With r2SCAN+rVV10, we obtain for a rearranged m-ZrO2(001) slab with HBr adsorbed on the bare surface at an areal density of 2.8 nm⁻² (1.07 nm² supercell) (remark: a rebuilt layer, which a real surface needn't reach; from a provisional projection) a mean ICOHP of the intact back bonds to O before the modification (surface Zr bonded to 1 Br of the added atoms) of -4.83 eV and a mean ICOHP of the intact back bonds to O after the modification (surface Zr bonded to 1 Br of the added atoms) of -4.52 eV.